hydrogenated amorphous silicon carbonitride (a-SiCN:H, 39 at.% H, Si36N22C28H54 cell), reaction Si-C + HCl → Si-Cl + H-C of one molecule with one Si-C bond, scission of one 1.92 Å bond chosen for its low-lying transition state, with 2 N and 2 C around the attacked silicon and 1 H and 3 Si around the leaving carbon, whose other bonds lie 93°, 102° and 146° from it by PBE0-D3(BJ) on r2SCAN+rVV10 geometries (remark: the glass is a bond-switching model; the highest of 2 saddles) -> calculated band gap Eg at Γ for the transition structure 4.60 eV